Simulation summary

formula & space group & functional & V/N [Å^3/atom] \\
\hline
SrRu2GeAs & No. 107 & vdW-DF-cx & 19 \\